DFT results

Formula  System  Method  Remark  Quadrupole coupling C_Q of ¹⁷O [MHz]  Field-gradient asymmetry η
amorphous InGaZnO₄  O atom (bonded to 1 In, 1 Ga and 2 Zn; 3.44 Å from the defect) at an O vacancy (charge +2; the missing O was bonded to 2 In, 1 Ga and 1 Zn; nearest metals Zn at 2.5 Å, In at 2.5 Å, Ga at 2.7 Å, In at 2.8 Å and Zn at 3.1 Å)  r²SCAN  such values missed their lab check; a learned potential made the glass; the sign means little, as η is near 1  -3.13  0.98